Task: estimate the rev-vdW-DF2 result for an ordered monolayer of the amine C6H7N (R-NH2 → RNH2*, R = phenyl) on theta-TaN(0001) terminated by Ta (3.36 molecules per nm², 1 per cell) (remark: this kind of calculation missed its lab check; such changes were mostly too negative; a ring has leant over, and binds through its carbons).
Answer: work function difference (coated minus uncoated) -2.58 eV

Q: What does GGA-PBEsol give for the (C_S + C_S) complex in tungstenite (tungsten disulfide) [P6₃/mmc] (2H polytype, at the measured lattice, charge 0, D3h symmetry)?
A: The d(C–C) at the defect is 1.754 Å.

Task: estimate the G0W0@ωB97X-D3(BJ)//ωB97X-D3(BJ) result for gaseous TaF4Cl (name: chlorotetrafluorotantalum) (remark: not checked against measurements).
Answer: binding energy of occupied level 13 counted down from the HOMO, degenerate levels counted once 25.9 eV, binding energy of occupied level 14 counted down from the HOMO, degenerate levels counted once 36.5 eV and binding energy of occupied level 15 counted down from the HOMO, degenerate levels counted once 37.4 eV

Task: estimate the RPBE result for a Cr adatom on Ni(111) (remark: the same calculation in r2SCAN+rVV10 missed its lab check on barriers).
Answer: ΔE_hop, easy direction 0.036 eV

Task: estimate the r²SCAN+rVV10 result for Al(111) with 1/4 ML of substitutional Ga in the topmost layer (remark: the added element's arrangement is assumed).
Answer: E_vac − EF 4.16 eV

Q: What does HSE06 on r²SCAN+rVV10 geometries give for cadmium-doped wurtzite ZnO (25% of cation sites) ((0001) film at -2% biaxial strain, one quasi-random Zn36Cd12O48 cell, lowest unconstrained path found for polarization reversal in 48 formula units) (remark: not checked against measurements)?
A: The polarization switching barrier is 58.4 meV per formula unit.

Task: estimate the r²SCAN molecular dynamics result for the recoil ejection of Hf from the surface of fluorinated monoclinic HfO₂(001) with 7.6 bridging F per nm² (kick 25° from the outward normal at a random open azimuth to the Hf atom, which has 4 Hf-O and 2 Hf-F bonds to the surface and lies 1.13 Å below the highest atom, 1.06 nm² cell at 0 K, one trajectory after a recoil of 30.67 eV) (remark: may be off, as the trajectory didn't conserve energy well).
Answer: off-normal angle of the Hf₂F₂O₃ trajectory as it gets clear of the surface 61 °, lateral kinetic energy of Hf₂F₂O₃ as it clears the surface 3.89 eV, kinetic energy of the Hf₂F₂O₃ group about its centre of mass as it comes free 3.08 eV, total kinetic energy of the slab atoms at the moment the Hf₂F₂O₃ comes clear 4.26 eV and max atomic displacement (slab atoms, at the time of Hf₂F₂O₃ escape) 2.53 Å

Task: estimate the r²SCAN result for a Ga atom (bonded to 4 O; 3.91 Å from the defect) at an O vacancy (charge +2; the missing O was bonded to 1 In and 2 Ga; nearest metals In at 2.1 Å, Ga at 2.2 Å, Ga at 2.4 Å, Ga at 3.0 Å and Ga at 3.7 Å) in amorphous In-Ga oxide (In:Ga = 1:2) (remark: such values missed their lab check; a learned potential made the glass; includes a lasting rearrangement of the glass).
Answer: ⁷¹Ga C_Q 19.2 MHz and EFG asymmetry parameter η 0.85

Q: What does BEEF-vdW on rescaled rev-vdW-DF2 geometries give for Hf in place of one Mo atom 2.5 Å below the Mo(111) surface (remark: the same calculation in rev-vdW-DF2 missed its lab check on pure metals)?
A: The Hf-for-Mo substitution energy vs. solid hafnium and molybdenum is -0.04 eV and the segregation energy ΔE_seg referenced to a like site 5.2 Å beneath the surface (negative values favour this site) is 0.10 eV.

Task: estimate the r²SCAN+rVV10//rev-vdW-DF2 result for the reaction Pt(MeCp)(CH3)3(g) + 9 NH3(g) → Pt(s) + 9 HCN(g) + 17 H2(g) (remark: this method missed its lab check, putting depositions too far uphill).
Answer: ΔEel for the reaction 21.48 eV, Gibbs free energy change at 200 °C for gaseous reactants and products each at 1 bar 7.85 eV, Gibbs free energy change at 300 °C for gaseous reactants and products each at 1 bar 5.80 eV and Gibbs free energy change at 400 °C for gaseous reactants and products each at 1 bar 3.70 eV

Task: estimate the HISS result for the (Sn_In + Va_Zn) complex in IGZO [P2/m] (with its cations ordered, on the In site with 6 O neighbours at a mean 2.19 Å, net spin 1 μB at charge 0 and 0 μB at charge -1) (remark: one charge is never the lowest (negative U); this method missed its lab check).
Answer: charge-state transition level (0/-1) referenced to the VBM 1.43 eV and charge-state transition level (0/-1) under the CBM 2.61 eV

Task: estimate the r²SCAN result for decohesion between adjacent (111) planes in lead(II) sulfide [Fm-3m] (remark: this method missed its lab check; may depend on the slab's thickness; leaves out plastic flow and lattice trapping).
Answer: Griffith K_Ic for the least tough crack-front direction 0.247 MPa m^0.5 and ideally brittle (Griffith) mode I toughness, maximised over crack front orientation 0.25 MPa m^0.5

Q: What does RPBE at r²SCAN's lattice give for the (As_B + C_As) complex in c-boron arsenide (charge -1, C3v symmetry, local vibrational mode: the highest of 4, 2-fold degenerate) (remark: the cell may be too small; may depend on the cell's size and k-points)?
A: The harmonic vibrational wavenumber is 859 1/cm.

Q: What does PBEsol on rescaled r²SCAN geometries give for a free-standing (111) nanofilm (thickness 0.71 nm) of gold [Fm-3m] (3 atomic layers, with 6.8 Cl atoms/nm² adsorbed in an ordered layer on the top face) (remark: not checked against measurements; the adsorbed atoms are so close that they probably repel and overlap)?
A: The chlorine adsorption energy ΔE_ads per adatom (referenced to ½ Cl₂, negative if favorable, without zero-point correction) is -0.62 eV.

Task: estimate the RPBE on r²SCAN geometries result for Nb_Mo in a-Mo₂C (mean over sites) (remark: not checked against measurements; a learned potential made the glass).
Answer: substitution energy relative to bulk Nb and bulk Mo -0.40 eV

Task: estimate the PBE0-D3(BJ)/SMD//B3LYP-D4 result for aq. H₂SO₅ oxidation of GeH(OH)₂-SiH₃ (Ge-Si bond, SiGe cluster model) (3 further explicit waters, etchant at 1 mol/L, its parts already together, multistep oxidation) (remark: this method missed its lab check).
Answer: free energy of the product complex with respect to the isolated reactants at 25 °C -441.2 kJ/mol